{"compound": "Ti₂Pd₃Au₄", "space_group": "C2/m", "method": "DFT-HSE06", "calculated band gap [eV]": 0.00}
{"compound": "SrAu₃In₃", "space_group": "Pmmn", "system": "neutral point defect Bᵢ, 28-atom host supercell, chemical potentials taken from the elemental phases", "method": "PET-OMAD-S (machine-learned potential)", "formation energy [eV]": 2.12}
{"compound": "La₂FeZnC", "space_group": "P4/mmm", "system": "point defect Cd_Zn, 1 out of 6", "method": "HISS", "remark": "doubtful: the cells may be in different spin or electronic states, so their differences needn't come from the stated change", "density of states within about 0.4 eV of the Fermi level [states/eV per atom]": 0.530}
{"compound": "TiSi", "system": "thin (010)-oriented layer, thickness ~8 Å, Ta replacing the outermost Ti atoms", "method": "DFT-PBEsol", "work function [eV]": 4.00}
{"compound": "Ti₂NbCN₂", "space_group": "I4mm", "method": "DFT-PBEsol", "lowest optical phonon at the zone centre (negative if imaginary) [cm⁻¹]": 187.0}
{"compound": "PbClI", "space_group": "P4/nmm", "system": "(100) surface, 11.8 Å film", "method": "DFT (LDA)", "electron affinity [eV]": 4.32}
{"compound": "Sc₂Fe₂CSn₂", "space_group": "C2/m", "system": "(010) facet, 5.1 Å thick", "method": "PBEsol+DMFT", "calculated band gap [eV]": 0.00}
{"compound": "CrVMoO₇", "space_group": "P1̄", "system": "point defect Mn_Cr, 1 out of 4", "method": "r²SCAN+rVV10", "net spin moment of the cell [μB]": 13, "largest spin moment on one atom [μB]": 3.397}
{"compound": "ZrIrAs", "space_group": "P-62m", "method": "DFT-PBEsol", "density of states within about 0.2 eV of the Fermi level [states/eV per atom]": 0.699, "shear modulus (Hill average) [GPa]": 71.01, "Young's modulus (Hill average) [GPa]": 191.2, "elastic constant C11 [GPa]": 317.6, "elastic constant C12 [GPa]": 153.3, "elastic constant C13 [GPa]": 166.0}
{"compound": "TaMn4Ru", "space_group": "F-43m", "system": "Ni substituting for Ru, 1 in 4", "method": "DFT-r2SCAN", "lattice constant a [Å]": 6.618, "mean distance from the doped site to its 16 nearest neighbours [Å]": 2.753, "change in volume per atom [%]": -0.674}
{"compound": "Ge₅Si₁₁", "space_group": "Cm", "system": "neutral point defect V_Si (site 8 of 11), 32-atom supercell", "method": "DFT-HSE06", "calculated gap between filled and empty levels [eV]": 0.000}
{"compound": "Ba₂Au₃Zn₄Al", "space_group": "P4̄m2", "system": "neutral point defect V_Al, 40-atom host supercell, chemical potentials taken from the elemental phases", "method": "MS-PBEl", "remark": "doubtful: it includes the strain energy of another functional's geometry", "formation energy [eV]": 0.82}